Simulation summary

When a sheet of HfZrSe4 (+2.4% biaxial strain in its plane) is calculated with PBEsol, the average nearest-neighbour interatomic distance is 2.682 Å, the separation of the outermost nuclei along the surface normal is 3.078 Å, the shortest Se–neighbor distance in the first coordination shell is 2.675 Å and the largest Se–ligand distance in the first coordination shell is 2.697 Å.
When BST50 (BaSrTi2O6) (space group P4/mmm, No. 123) is calculated with PBEsol, the CBM effective mass is 0.55 m₀.